First-principles data

r²SCAN with a full core hole gives an O atom (neighbours Zn at 1.91 Å (which has 4 O), Zn at 1.93 Å (4 O), In at 2.09 Å (6 O)) in amorphous phase of In-Ga-Zn-O with 1:1:2 cation stoichiometry (quenched sample no. 3, free of defects, convolved with a 1 eV broadening function, energies calibrated on the observed peak of ZnO) (remark: not checked against measurements; a learned potential made the glass) a peak cross-section of the O K-edge absorption (1st of 2 peaks) of 1.03 Mb and a peak cross-section of the O K-edge absorption (2nd of 2 peaks) of 0.73 Mb.
PBEsol on r²SCAN geometries predicts that an extra Ge atom in amorphous Si3N4 (charge +2, Fermi level at mid-gap, mean over cells' lowest sites) (remark: not checked against measurements; a learned potential made the glass; the guest binds to a flaw of the glass in some cells) has a solution energy (against bulk Ge) of 2.44 eV and a solution energy (against a free Ge atom) of -1.71 eV.